{"formula": "MoCl2 adsorbed on Mo(110) precovered with 7.1 N per nm²", "case": "1.12 nm² cell", "xc": "optB88-vdW//rev-vdW-DF2", "remark": "the same calculation in rev-vdW-DF2 missed its lab check on clean surfaces; the layer rearranges into a higher form than its reference, and a lower one may exist", "formation energy relative to Mo(s), HCl(g) and H₂(g) [eV]": -2.40, "adsorption energy relative to that on the clean surface (positive = destabilized) [eV]": 0.70}
{"formula": "amorphous In-Zn mixed oxide with a molar In-to-Zn ratio of 1:3", "case": "Zn atom (bonded to 4 O at 1.90 to 2.05 Å) (the higher in coupling of 2 such), melt-quench model no. 3, without defects", "xc": "LAK on r2SCAN geometries", "remark": "such values missed their lab check; a learned potential made the glass; the sign means little, as η is near 1", "zinc-67 quadrupolar coupling C_Q [MHz]": 16.8}
{"formula": "amorphous In-Ga-Zn oxide (In:Ga:Zn = 1:3:6)", "case": "O atom (bonded to 1 In and 3 Zn at 1.92 to 2.12 Å), defect-free, quenched sample 3", "xc": "r2SCAN", "remark": "such values missed their lab check; a learned potential made the glass", "¹⁷O C_Q [MHz]": 2.99, "asymmetry parameter η of the electric field gradient tensor": 0.41}
{"formula": "H/Si(001)-(2×1) surface subjected to −3.0% in-plane biaxial strain", "case": "neutral Sn atom on Si's site, periodic cell with a 2.22 nm² cross section", "xc": "r2SCAN+rVV10", "remark": "this method missed its lab check", "segregation energy from the ninth atomic layer to the sixth atomic layer (negative if favourable) [eV]": -0.01}
{"formula": "bare copper(111)", "case": "reaction imidazole → C3H3N2* + H* (by C-H scission), lateral cell area: 0.88 nm²", "xc": "r2SCAN+rVV10", "QTAIM charge of the reacting Cu atom at the transition state [e]": 0.15, "QTAIM charge of the reacting C atom at the transition state [e]": 0.81, "QTAIM charge of the reacting H atom at the transition state [e]": -0.05}
{"formula": "α-quartz SiO2", "sg": "P3221", "case": "F on O's site next to interstitial H, charge +1, spin 1/2, about C1 symmetry, nucleus: O with 2 Si at 1.61 to 1.62 Å, 2.27 Å from the atom with the most spin", "xc": "HSE06", "remark": "this charge is never the stable one", "principal component of A(¹⁷O) with the smallest absolute value [MHz]": -9.95, "oxygen-17 hyperfine interaction tensor eigenvalue with the middle absolute value [MHz]": -10.0, "largest-magnitude principal value of the ¹⁷O hyperfine tensor [MHz]": -26.9, "core spin-polarisation contribution to A_iso(¹⁷O) [MHz]": 4.10}
{"formula": "a-Al₂O₃ with an OH site density of 7.2 sites/nm²", "case": "reaction OH* + pyrrole → NC4H4* + H2O, 1.11 nm² periodic slab, gas held at 10 Pa", "xc": "transition-state theory on HSE06-D3(BJ)//r2SCAN+rVV10", "remark": "not checked against measurements; one patch of a glass that a learned potential made; other bonds change too; the slab has a lower form", "activation energy from the local Arrhenius slope for gaseous product desorption at 250 °C [eV]": 0.90, "log10 of the rate coefficient for desorption of the gaseous product in s⁻¹ at 250 °C": 7.8}
{"formula": "monoclinic HfZrO₄ (hafnium zirconate)", "sg": "Pc, #7", "case": "W_Hf, ordered alloy, lowest-energy configuration for each charge state", "xc": "HSE06", "remark": "not checked against measurements", "P_min (q = +2, E_F at VBM), lowest principal value of the elastic dipole tensor P_ij (P > 0 for expansion) [eV]": -10.6, "middle eigenvalue of the elastic dipole tensor, charge state +2, E_F at the valence band maximum (positive for lattice expansion) [eV]": -7.2, "highest principal component of the elastic dipole tensor, P_max (charge state +2, Fermi level at the valence band maximum, positive for expansion of the host) [eV]": 1.2}
{"formula": "the reaction CH2CCH* → CH2C* + CH* on Ru(0001)", "xc": "rev-vdW-DF2", "carbon–carbon distance in the transition structure (bond being broken) [Å]": 2.04, "magnitude of the imaginary frequency at the transition state in the rigid-slab approximation [cm^-1]": 286, "net adsorbate charge at the transition state from Bader analysis [e]": -0.79, "ZPE(TS) − ZPE(reactant state) [eV]": -0.04}
{"formula": "Pca2_1 HfO₂:(Al,Sc) with 6.25% Al and 6.25% Sc on the cation sublattice and 3.12% charge-compensating V_O on the O sublattice", "case": "zero stress, single Hf₂₈Al₂Sc₂O₆₂ SQS cell, homogeneous polarization switching with polar and spacer layers interchanged", "xc": "HSE06 on r2SCAN+rVV10 geometries", "remark": "not checked against measurements", "polarization switching barrier [meV per formula unit]": 40.8}
{"formula": "amorphous InGaZnO_x (In/Ga/Zn molar ratio 5/1/3)", "case": "O atom (bonded to 3 In and 1 Zn; 3.44 Å from the defect) at an O vacancy (charge +2; the missing O was bonded to 1 Ga and 2 Zn; nearest metals Zn at 2.4 Å, Zn at 2.5 Å, Ga at 2.7 Å, In at 2.9 Å and Ga at 3.4 Å)", "xc": "HSE06 on r2SCAN geometries", "remark": "such values missed their lab check; a learned potential made the glass", "¹⁷O C_Q [MHz]": 2.42}
{"formula": "a-InGaZnO₄ (cooling rate 3 K/ps)", "case": "In atom (bonded to 5 O; 2.57 Å from the defect) at interstitial H (charge -1; as a hydroxyl; nearest metals In at 2.5 Å, Zn at 2.6 Å, In at 2.6 Å, Ga at 2.8 Å and Zn at 2.8 Å)", "xc": "HSE06 on r2SCAN geometries", "remark": "such values missed their lab check, which had only other elements; a learned potential made the glass; it may ionize in a larger cell; metals trap two of the electrons, and in HSE06 such forms are almost never as stable as charge +1", "QCC C_Q for In-115 [MHz]": 90}
{"formula": "bare tetragonal W2N(001), of the β-Mo2N type", "xc": "RPBE ΔSCF on r2SCAN+rVV10 geometries", "remark": "its lab check passed, but had no case like this; the surface is metastable, as it has a lower form", "BE(N 1s, bulk interior) rel. to E_F, calibrated to one expt. line [eV]": 398.59}
{"formula": "bare 4H-SiC(11-20)", "case": "etch step CH3F(g) → CH3 (on 1 Si) + F (on 1 Si) (CH3F breaking its C-F bond), 1.07 nm² cell", "xc": "transition-state theory on RPBE//r2SCAN+rVV10", "remark": "not checked against measurements; a lower path may exist; a spin crossing wasn't calculated", "log10 of the gas-surface reaction rate per open site in s⁻¹ at 1 Torr and 25 °C, gas phase as the initial state": -4.6, "log10 of the gas-surface reaction rate per open site in s⁻¹ at 1 Torr and 250 °C, gas phase as the initial state": -1.4, "log10 of the gas-surface reaction rate per open site in s⁻¹ at 1 Torr and 600 °C, gas phase as the initial state": 0.6}
{"formula": "gaseous MgH(NH2)⁻", "case": "doublet, anion of: amidohydridomagnesium", "xc": "ωB97X-D3(BJ)", "remark": "the ion is at best metastable", "center-to-ligand Mg-H separation [Å]": 1.786, "Mg–N separation [Å]": 1.955, "angle subtended at Mg by H and N [degrees]": 123}
{"formula": "monoclinic InAl₇N₈", "sg": "Cm, #8", "case": "Naᵢ, ordered alloy, chemical potentials referenced to the elemental phases", "xc": "HSE06", "remark": "a lower state may be missing; not checked against measurements", "formation energy (E_F = E_g/2) [eV]": 3.52, "thermodynamically stable charge state at E_F = E_VBM + E_g/2 [e]": 1, "defect formation energy ΔH_D,q (q = +1, E_F = E_V) [eV]": 1.24}